First-principles data

According to r²SCAN, a defect pair of zirconium-site germanium and a missing oxygen atom in monoclinic zirconium dioxide (+2 charge state, on the oxygen site with 3 zirconium neighbors between 2.05 and 2.16 Å) has a Bader charge of one O atom 2.9 Å from the defect center of -1.32 e, a 2-atom average of the O net atomic charge (Bader) at 3.1 Å from the defect center of -1.33 e, a Bader charge of one O atom 3.2 Å from the defect center of -1.37 e, a 2-atom average of the O net atomic charge (Bader) at 3.6 Å from the defect center of -1.32 e, a Bader charge of one O atom 3.7 Å from the defect center of -1.37 e and a Bader charge of one O atom 3.9 Å from the defect center of -1.36 e.
At the r²SCAN level, a defect pair of silicon-site carbon and a copper interstitial in alpha-quartz silicon dioxide [P3_221, No. 154] (charge state +1) shows a 2-atom average of the O net atomic charge (Bader) at 1.2 Å from the defect center of -1.36 e, a 2-atom average of the O net atomic charge (Bader) at 2.4 Å from the defect center of -1.41 e, a Bader charge of one Si atom 2.7 Å from the defect center of 3.25 e, a Bader charge of one Si atom 2.8 Å from the defect center of 3.26 e, a Bader charge of one O atom 3.1 Å from the defect center of -1.63 e and a 2-atom average of the O net atomic charge (Bader) at 3.3 Å from the defect center of -1.61 e.
According to r2SCAN on r2SCAN+rVV10 geometries, a surface O atom (bonded to 4 In; 1.9 Å below the surface's top heavy atom; one of 9 alike) of hydroxylated (111) surface of bixbyite-type In2O3 with a bridging OH coverage of 3.4 nm⁻² has a Bader charge on O in the ground state of -1.27 e, a final-state Bader charge of O, including the core-hole charge of -0.81 e and a full span of initial-state O 1s XPS shifts within the set of like atoms (highest − lowest) of 0.17 eV.
According to r²SCAN, interstitial Ti in monoclinic HfO2 [P21/c] (charge +2, atom: O with 1 Ti at 1.93 Å and 3 Hf at 2.16 to 2.25 Å, 1.9 Å from the defect) (remark: the ground state's spin is unsure) has a ground-state Bader charge of O of -1.31 e and a Δq_Bader(O) relative to the pristine bulk of -0.02 e.